DFT results

ZrB (zirconium monoboride) (R3̄m)
functional: PBEsol
resistivity of a square wire of width 8 nm at 300 K: 24.3 micro-ohm cm

AlTc (P4/nmm)
functional: PBEsol
resistivity of a square wire of width 8 nm at 300 K: 69.1 micro-ohm cm

BaPd2In (Pmmn)
functional: PBEsol
resistivity of a square wire of width 8 nm at 300 K: 20.6 micro-ohm cm

YRhSn (P-62m)
functional: PBEsol
resistivity of a square wire of width 8 nm at 300 K: 52.6 micro-ohm cm

NiRhBe2 (Fm-3m)
functional: PBEsol
resistivity of a square wire of width 8 nm at 300 K: 15.8 micro-ohm cm

N₅Ta₄ (I4/m)
functional: PBEsol
resistivity of a square wire of width 8 nm at 300 K: 21.7 micro-ohm cm

CuGeLi (P6̄m2)
functional: PBEsol
resistivity of a square wire of width 8 nm at 300 K: 19.0 micro-ohm cm

Pd₃Pt₃Ti₂ (P6₃/mmc)
functional: PBEsol
resistivity of a square wire of width 8 nm at 300 K: 36.6 micro-ohm cm

Te₄TiZr (P2/m)
functional: PBEsol
resistivity of a square wire of width 8 nm at 300 K: 59.9 micro-ohm cm

niobium indium carbide MAX phase
functional: PBEsol
resistivity of a square wire of width 8 nm at 300 K: 30.0 micro-ohm cm

B11 AgZr
functional: PBEsol
resistivity of a square wire of width 8 nm at 300 K: 28.0 micro-ohm cm

Li₅N₃Ni₃ (P6̄2m)
functional: PBEsol
resistivity of a square wire of width 8 nm at 300 K: 2.0 micro-ohm cm

C₃V₄ (Cmmm)
functional: PBEsol
resistivity of a square wire of width 8 nm at 300 K: 23.2 micro-ohm cm

Zr₂TlC (zirconium thallium carbide) (P6₃/mmc)
functional: PBEsol
resistivity of a square wire of width 8 nm at 300 K: 21.4 micro-ohm cm

Zr4AlN2 (Cmcm)
functional: PBEsol
resistivity of a square wire of width 8 nm at 300 K: 26.0 micro-ohm cm

Hf₃NZn (Cmcm)
functional: PBEsol
resistivity of a square wire of width 8 nm at 300 K: 32.9 micro-ohm cm

Al₄Ge₂PtTb₂ (I4/mmm)
functional: PBEsol
resistivity of a square wire of width 8 nm at 300 K: 33.5 micro-ohm cm